Nb3C3Sb (Pmmm) by r2SCAN (remark: the magnetic order is undecided) → total magnetic moment per atom 0.0 μB per atom